DFT results

| Formula | System | Method | Remark | Result |
|---|---|---|---|---|
| amorphous InGaZnO4 generated with a cooling rate of 270 K/ps | O atom (of a hydroxyl; neighbours Ga at 2.06 Å (which has 5 O), Zn at 2.14 Å (5 O), In at 2.17 Å (6 O); H at 0.964 Å; 0.96 Å from the defect) at interstitial H (charge +1; as a hydroxyl; nearest metals Ga at 2.3 Å, In at 2.5 Å, Ga at 2.5 Å, Zn at 2.6 Å and Ga at 2.7 Å) | DFT-r2SCAN | such values missed their lab check; a learned potential made the glass | quadrupole coupling C_Q of ¹⁷O -6.15 MHz; field-gradient asymmetry η 0.42 |
| clean Co(0001) surface | reaction Hf(NMe2)4 → C8H23HfN4* + H* (by C-H scission; Hf(NMe2)4 = tetrakis(dimethylamido)hafnium) at a full inhibitor layer of acetic acid (bound by AcOH → C2H3O2* + ½ H2; 6.8 per nm²), 1.47 nm² cell, gas at 10 Pa | transition-state theory on optB88-vdW//r²SCAN+rVV10 | not checked against measurements; the inhibitors move aside, over an unknown barrier; with estimated vibrations | Arrhenius activation energy of the reaction from the adsorbed state (250 °C) 1.88 eV; log10 of the rate constant of the reaction from the adsorbed state in s⁻¹ (250 °C) -8.2; log10 of the reaction probability per collision (250 °C) -20.5 |